In3GaAs2Sb2 (space group Fmm2) (-1.5% biaxial strain in the (001) plane) was studied in DFT-LDA, where its volume equals 28.7 Å³ per atom. monoclinic Sn$_4$GeSi$_3$ (space group Cm) (+1.6% biaxial strain parallel to (001)) was studied in DFT (PBEsol), where its volume equals 27.7 Å³ per atom.